First-principles data

Zr4Zn2O (0 4 1) surface in Pbam, no. 55 | r2SCAN | γ_surf 1.13 J m-2